Simulation summary

| crystal | space group | case | method | remark | result |
|---|---|---|---|---|---|
| a-In–Ga–Zn–O with cation ratio In:Ga:Zn = 1:2:1 | - | Ga atom (bonded to 4 O; 3.21 Å from the defect) at an O vacancy holding one H (charge -1; as H on metal; the missing O was bonded to 1 In, 1 Ga and 1 Zn; nearest metals Ga at 1.6 Å, Zn at 1.7 Å, In at 2.5 Å, Zn at 3.2 Å and Ga at 3.2 Å) | r2SCAN meta-GGA | not checked against measurements; a learned potential made the glass; metals trap two of the electrons, and in HSE06 such forms are almost never as stable as charge +1; without the cell's charged background, about 0.2 eV higher per unit of positive charge; with the core hole its sign may differ | initial-state Ga 1s binding-energy shift (relative to its element's mean in the defect-free film) 0.22 eV; initial-state Ga 1s binding-energy shift (relative to the same atom without the defect) -0.20 eV |
| 4H-SiC(000-1) with one H per top C atom, after an uptake of 2.0 H nm⁻² | - | removal of one surface atom as SiH(g), 0.98 nm² cell | r2SCAN+rVV10 | not checked against measurements; a rebuilt layer, which a real surface needn't reach; an upper bound; on the hexagonally stacked one of this polytype's two terraces | removal energy (at the easiest site found, with any ligands taken from the surface) 9.18 eV |
| (0001) face of alpha-quartz SiO2 bearing 9.7 geminal silanols per square nanometer | - | etch step (*O)SiF3 + HCl(g) + NH3(g) → *OH + NH3(g) + SiClF3(g) (HCl breaking the last Si-O back bond, with NH3 as the proton's relay; once the site has reacted with 1 HF), 1.44 nm² cell | RPBE//r2SCAN+rVV10 | r2SCAN+rVV10 missed its lab check on barriers; a barrierless path may exist; a higher saddle may lie on the way; the saddle covers only a later part of the step; the saddle covers only part of the step | reverse barrier (from the adsorbed products) 1.30 eV |
| hydroxylated wurtzite ZnO(10-10), with 3.0 terminal OH, 3.0 bridging OH and 3.0 H2O per nm² | - | N atom (in C8H24N4Ta; bonded to 2 C and Ta; one of 4 alike) of the adsorbed product of the step O-H* + Ta(NMe2)5 → O-Ta(NMe2)4* + HNMe2, coverage 0.75 per nm² | PBEsol ΔSCF on r2SCAN+rVV10 geometries | not checked against measurements; the product may have lower forms | core-level N 1s binding-energy shift (relative to N bonded to 2 C and Ta in gaseous Ta(NMe2)5, a mean over 5 such atoms) -0.73 eV |
| Al(CH3)2F_ads → Al(CH3)2_ads + F_ads on aluminum-terminated NiAl(100) | - | - | harmonic transition-state theory on rev-vdW-DF2 | this method missed its lab check on barriers | log10 of the forward rate constant in s⁻¹ (200 °C) 8.8; log10 of the forward rate constant in s⁻¹ (300 °C) 9.7; log10 of the forward rate constant in s⁻¹ (400 °C) 10.3; log10 of the backward rate constant in s⁻¹ (300 °C, per site at unit coverages) 7.8; log10 of the reaction probability per collision from the gas (300 °C) 0.0 |
| added Re atom in a-Ti38B25N37 | - | relaxed from the largest voids, mean over sites | PBEsol on r2SCAN geometries | the same calculation in r2SCAN missed its lab check; a learned potential made the glass; other atoms move most in some hops; single hops understate the barrier to diffusion | barrier of the easiest single hop 1.93 eV; solution energy at the easiest hop's saddle (against bulk Re) 2.44 eV |
| clean anatase-TiO2(101) slab | - | surface Ti atom (bonded to 5 O, and to O of the adsorbate; 0.7 Å below the adsorbate-free surface's top heavy atom; one of 3 alike) beside the adsorbed product of the step Ti(OiPr)4 → Ti(OiPr)3* + OiPr*, coverage 0.86 per nm² | PBEsol ΔSCF on r2SCAN+rVV10 geometries | its lab check passed, but had no case like this; its calibration, in a metal, may not carry over; the product may have lower forms; less sure for a transition metal in a compound | core-level Ti 2p3/2 binding energy (from the vacuum level of the adsorbate-free surface, calibrated to one measured line) 462.90 eV |
| HfZrO4 | Cmmm | interstitial Mn, in the growth that favours it most, with chemical potentials relative to the elements of 0 eV for Mn | r2SCAN with HSE06 band edges | a lower state may be missing; not checked against measurements | formation energy with Fermi level at valence band top (charge +3) -7.93 eV; formation energy with Fermi level at valence band top (charge +2) -5.09 eV; formation energy with Fermi level at valence band top (charge +1) -1.30 eV; formation energy with Fermi level at valence band top (charge 0) 3.40 eV; formation energy with Fermi level at valence band top (charge -1) 8.13 eV; formation energy with Fermi level at valence band top (charge -2) 13.01 eV |
| a-In–Ga–Zn–O with cation ratio In:Ga:Zn = 2:1:2 | - | Ga atom (bonded to 4 O at 1.83 to 1.90 Å), defect-free, quenched sample 6 | r2SCAN meta-GGA | such values missed their lab check; a learned potential made the glass | quadrupole coupling C_Q of ⁷¹Ga 17.8 MHz; field-gradient asymmetry η 0.64 |
| GaAs | - | Au in an interstitial position, net spin 1 μB at charge 0 and 0 μB at charge -1, in a metastable form at charge -1 | r2SCAN meta-GGA | one charge is never the lowest (negative U); such barriers missed their lab check, and real ones can be far lower | classical capture barrier from the configuration-coordinate curves (electron capture at charge 0) 0.05 eV; Marcus capture barrier (electron capture at charge 0) 0.04 eV; classical capture barrier from the configuration-coordinate curves (hole capture at charge -1) 1.24 eV; Marcus capture barrier (hole capture at charge -1) 0.23 eV |
| GaN (000-1) face covered with adsorbed hydrogen | - | neutral S atom on N's site, H on three top atoms in four, 1.05 nm² cell | r2SCAN+rVV10 | includes a rearrangement of the surface; its electronic state is in doubt; the polar slab has an unscreened field | Bader charge of the S atom (in the top atomic layer (a covered site)) -1.00 e |
| bare Rh(111) | - | loss peak (mostly the symmetric C-H stretch of CH3 bonded to Al and Rh) in the infrared difference spectrum (after less before, reacting groups only, field normal to the surface, 20 cm-1 line width) of the step Cl* + AlMe2* → AlMe2Cl (earlier: AlMe2Cl monomer dissociates at its bond to Cl), 1.0 nm² cell | r2SCAN+rVV10 | such values missed their lab check in r2SCAN+rVV10; the product may have lower forms | harmonic wavenumber 2948 cm-1 |
| clean TiN(100) | - | reaction Ti(OiPr)4 → Ti(OiPr)3* + OiPr* (dissociative adsorption), 1.16 nm² cell | RPBE//r2SCAN+rVV10 | not checked against measurements; a structure isn't fully relaxed | reaction energy (from the separated reactants to the product) 1.18 eV |
| the reaction CH3OH* → CH2OH* + H* on Ru(0001) precovered with 1.3 dmpd per nm² | - | 1.59 nm² cell, dmpd: 2,4-dimethylpentadienyl | RPBE//rev-vdW-DF2 | not checked against measurements | reaction energy (each species adsorbed separately) 0.05 eV |
| GaN | - | pair made of a B atom occupying a Ga lattice site and a Li atom occupying a Ga lattice site, net spin 1 μB at charge +1 and 0 μB at charge 0, in a metastable form at charge +1 | r2SCAN meta-GGA | the same atoms are lower as another defect; the spin is unsure; one charge would lose its carrier to a band; from an extrapolated curve; such values missed their lab check | relaxation energy (charge +1, from the geometry of charge 0) 0.21 eV; Huang Rhys factor (charge +1, from the geometry of charge 0) 3.9 |
| atomic I adsorbed on Ir(111) precovered with 2.5 Me-amd per nm² | - | 1.61 nm² cell, Me-amd: N,N'-dimethylacetamidinate | rev-vdW-DF2 | this method missed its lab check on clean surfaces | adsorption energy (negative if bound) -2.98 eV |
| 2H-WS2 | P63/mmc | C on S's site, net spin 0 μB at charge 0 and 1 μB at charge -1 | DD-r2SCAN | such values missed their lab check | vertical emission energy if radiative (electron capture at charge 0) 0.93 eV; vertical photoionization energy (electron release from charge -1) 1.10 eV; vertical emission energy if radiative (hole capture at charge -1) 0.41 eV; vertical photoionization energy (hole release from charge 0) 0.58 eV |
| gaseous Mo(CO)5(NMe3)⁻ | - | doublet, in loosely held pieces, anion of: pentacarbonyl(trimethylamine)molybdenum | ωB97X-D3(BJ) | - | shortest Mo-C distance 1.938 Å; Mo-N distance 4.539 Å |
| tetragonal ordered Ga0.5Al0.5Sb | #115 | W atom occupying an Al lattice site, an ordered alloy | r2SCAN+rVV10 | the spin is unsure | unpaired electrons (charge +1) 2; unpaired electrons (charge -1) 0.0; local moment on the W atom (charge +1, in its PAW sphere) 1.70 μB |
| AlSb | - | C atom occupying an Al lattice site, charge -1, no free-carrier scattering, 1e20 defects/cm³ | PBEsol (partly with r2SCAN force constants) + T-matrix and Boltzmann transport | the same calculation in r2SCAN missed its lab check on dopants that give free carriers; the defect's scattering is probably a little low; from a small supercell, whose images affect the defect strongly | mean phonon-defect scattering rate (0.5 THz) 0.11 ns⁻¹; mean phonon-defect scattering rate (1 THz) 2.5 ns⁻¹; mean phonon-defect scattering rate (1.5 THz) 22 ns⁻¹; mean phonon-defect scattering rate (2 THz) 40 ns⁻¹; mean phonon-defect scattering rate (3 THz) 8.0 ns⁻¹ |
| Ta(CH3OH)(CH3O)4(NH2) adsorbed on the N-terminated (10-11) surface of ε-TaN | - | - | rev-vdW-DF2 | some starts fell apart, so it may be short-lived | Ta-N bond length within the adsorbate 2.22 Å |
| C on Ga's site with added H near the interface of Si3N4 on the polar faces of GaN | - | 5.7 Å into the GaN from interface 1, the Ga face, (0001), of GaN against Si3N4 | HISS | one site in one model; the passivant doesn't stay bonded at the defect; the same calculation in HSE06 missed its lab check | transition level above valence band of GaN (+2/0) 2.67 eV |
| MgZnO2:Ce (space group Pmc2₁) with Ce substituting 6.25% of Zn, [Ce_Zn] = 1.3×10²¹ cm⁻³ | - | ordered alloy, periodic array of neutral dopants, at the undoped r2SCAN lattice, no spin-orbit coupling | HSE06 on r2SCAN geometries | not checked against measurements; unreliable, as the coarse k-mesh may polarize the carriers falsely | magnetic moment per dopant 1.03 μB; magnetic moment on Ce 0.93 μB; magnetic moment on Ce's neighbors -0.03 μB |
| tetragonal Ru2Al3 | #139 | Bi atom occupying an Al lattice site, the lowest of the inequivalent sites | r2SCAN meta-GGA | not checked against measurements | solution energy (against bulk Bi and bulk Al) 3.06 eV |
| amorphous Ga-Zn oxide (Ga:Zn = 2:1) | - | Ga atom (bonded to 5 O; 3.61 Å from the defect) at an O vacancy (charge 0; the missing O was bonded to 2 Ga and 2 Zn; nearest metals Zn at 1.6 Å, Zn at 1.6 Å, Ga at 1.9 Å, Ga at 2.5 Å and Ga at 3.5 Å) | LAK on r2SCAN geometries | such values missed their lab check; a learned potential made the glass | quadrupole coupling C_Q of ⁷¹Ga 8.0 MHz |
| cubic Mo3Si | #223 | N in an interstitial position, most stable site, N next to 1 Si and 2 Mo | r2SCAN meta-GGA | - | Bader charge of N -1.78 e; Bader volume of N 9.4 Å³ |
| the aqueous oxidation of the Ge-Si bond of GeH2-Si on an edge of a ten-atom cage cut from silicon and capped with H, as on a (100) face, with Si elsewhere (a cluster model of SiGe) by peracetic acid | - | 3 further explicit waters, etchant at 1 mol/L, multistep oxidation | r2SCAN-D4/SMD//B3LYP-D4 | this method missed its lab check; ωB97M-V's barriers for Ge and SiGe are far above those from measured etch rates | Gibbs energy barrier at 25 °C (largest rise from the reactants or any minimum reached first) 91.8 kJ/mol; log10 of the Eyring rate per bond in s⁻¹ (25 °C, 1 mol/L of etchant) -3.3 |
| Si | - | pair made of As on a lattice site and Pt on a lattice site, net spin 0 μB at charge +1 and 1 μB at charge 0 | HISS | this method missed its lab check | transition level above valence band (+1/0) 0.72 eV; transition level below conduction band (+1/0) 0.70 eV |
| Ti on W's site in amorphous W64B20N16 | - | mean over sites | RPBE on r2SCAN geometries | not checked against measurements; a learned potential made the glass | substitution energy (against bulk Ti and bulk W) -1.09 eV |
| gaseous SbH2(OtBu) | - | name: (tert-butoxo)dihydridoantimony | r2SCAN-D4//ωB97X-D3(BJ) | not checked against measurements; the ion is at best metastable | adiabatic ionization energy 8.40 eV |
| cubic RhAl | #221 | vacancy-mediated Sc diffusion, on Al's site, paired with a vacancy of Al | r2SCAN meta-GGA | this method missed its lab check | activation energy of diffusion at a fixed vacancy concentration 2.23 eV |
| CdTe | - | Ge atom occupying a Te lattice site | r2SCAN+rVV10 with HSE06 band edges | spin-orbit coupling matters here, and is left out; may be too deep | transition level above valence band (+2/0) 0.30 eV; transition level below conduction band (+2/0) 1.27 eV |